Computed values

Within ωB97X-D3(BJ), an intermediate of the gas-phase ligand exchange BCl3 + AlH(CH3)2 → BHCl2 + Al(CH3)2Cl (singlet, with both the old and the new bonds) is found to have a boron–chlorine distance for the bond that the reaction cleaves of 2.01 Å, a B–Cl Mayer BO (bond cleaved in the reaction) of 0.70, an aluminum–hydrogen distance for the bond that the reaction cleaves of 1.81 Å, an Al–H Mayer BO (bond cleaved in the reaction) of 0.34, a r(B–H) for the bond made in the reaction of 1.26 Å and a B-H MBO (bond formed on reaction) of 0.62.

Within ωB97X-D3(BJ), the reactant complex of the gas-phase ligand exchange Ti(CH3)Cl3 + BH3 → TiH(CH3)Cl2 + BH2Cl (singlet) is found to have a r(B–Cl) for the bond made in the reaction of 3.49 Å and a B-Cl MBO (bond formed on reaction) of 0.00.

Within ωB97X-D3(BJ), the BCl<sub>3</sub>···NH<sub>3</sub> precursor complex on the gas-phase protolysis pathway to BCl<sub>2</sub>NH<sub>2</sub> + HCl (spin singlet) is found to have a boron–chlorine distance for the bond that the reaction cleaves of 1.83 Å, a B–Cl Mayer BO (bond cleaved in the reaction) of 1.18, a hydrogen–nitrogen distance for the bond that the reaction cleaves of 1.02 Å, a H–N Mayer BO (bond cleaved in the reaction) of 0.94, a r(B–N) for the bond made in the reaction of 1.62 Å and a B-N MBO (bond formed on reaction) of 0.82.

Within ωB97X-D3(BJ), gaseous BClBr2⁻ (doublet, anion of: dibromochloroborane) is found to have a d(B–Cl) of 1.831 Å, a boron–bromine distance (centre to ligand) of 2.014 Å, a Br-B-Br bond angle of 112 degrees, a minimum Br-B-Cl angle of 112 degrees and a maximum Br-B-Cl angle of 113 degrees.

gaseous BClI2⁻ (doublet, anion of: chlorodiiodoborane) was studied in ωB97X-D3(BJ), where its d(B–Cl) equals 1.819 Å, its boron–iodine distance (centre to ligand) equals 2.219 Å, its θ_Cl-B-I equals 113 degrees and its I-B-I bond angle equals 112 degrees.

gaseous BCl2(NCO)⁻ (doublet, anion of: dichloro(isocyanato)borane) was studied in ωB97X-D3(BJ), where its boron–chlorine distance (centre to ligand) equals 1.853 Å, its d(B–N) equals 1.468 Å, its Cl-B-Cl bond angle equals 113 degrees and its θ_Cl-B-N equals 113 degrees.

Within ωB97X-D3(BJ), the pre-abstraction complex for BCl<sub>3</sub> + SiCl<sub>3</sub> → BCl<sub>2</sub> + SiCl<sub>4</sub> (gas phase) (S = 1/2) is found to have a boron–chlorine distance for the bond that the reaction cleaves of 1.78 Å, a B–Cl Mayer BO (bond cleaved in the reaction) of 1.23, a r(Si–Cl) for the bond made in the reaction of 3.07 Å and a Si-Cl MBO (bond formed on reaction) of 0.09.

Within ωB97X-D3(BJ), gaseous BClI⁺ (singlet, cation of: chloroiodoboron) is found to have a d(B–Cl) of 1.617 Å, a d(B–I) of 1.959 Å and a θ_Cl-B-I of 180 degrees.